| compound | case | method | remark | A_iso(⁶⁷Zn) [MHz] | principal ⁶⁷Zn hyperfine coupling constant of smallest magnitude [MHz] | ⁶⁷Zn hyperfine coupling Ayy (intermediate-magnitude principal value) [MHz] | principal ⁶⁷Zn HFCC (largest in magnitude) [MHz] |
|---|---|---|---|---|---|---|---|
| a-InGaZnO4 | Zn atom (neighbours O at 1.96, 2.01, 2.04 and 2.21 Å; H at 1.66 Å; nearest metal Ga at 2.91 Å; 1.66 Å from the defect) at interstitial H (charge 0; as H on metal; nearest metals Zn at 1.7 Å, Ga at 2.4 Å, In at 2.7 Å, Zn at 2.8 Å and Ga at 2.9 Å) | DFT (r2SCAN) | a learned potential made the glass; the structure isn't a minimum in HSE06; the isotropic part lacks core polarization; this form is never the stable one in HSE06 | 11.3 | -10.4 | 13.8 | 30.4 |
| amorphous GaZnO_x (Ga/Zn = 1/5) | Zn atom (neighbours O at 1.96, 1.99, 2.00 and 2.01 Å; nearest metal Zn at 2.80 Å; 3.87 Å from the defect) at an O vacancy (charge +1; the missing O was bonded to 4 Zn; nearest metals Zn at 1.5 Å, Zn at 2.0 Å, Zn at 2.0 Å, Zn at 2.9 Å and Zn at 3.5 Å) | DFT (r2SCAN) | not checked against measurements; a learned potential made the glass; the isotropic part lacks core polarization; this form is never the stable one in HSE06 | 6.0 | 5.6 | 6.2 | 6.3 |
| a-InGaZnO (In:Ga:Zn = 1:3:6) | Zn atom (neighbours O at 1.95, 2.00, 2.05 and 2.29 Å; nearest metal Ga at 2.75 Å; 1.85 Å from the defect) at an O vacancy (charge +1; the missing O was bonded to 1 Ga and 3 Zn; nearest metals Ga at 1.8 Å, Zn at 1.9 Å, Zn at 2.1 Å, Zn at 2.6 Å and Ga at 3.1 Å) | HSE06 on r2SCAN geometries | not checked against measurements; a learned potential made the glass; the isotropic part lacks core polarization; this form is never the stable one in HSE06 | 232 | 223 | 225 | 248 |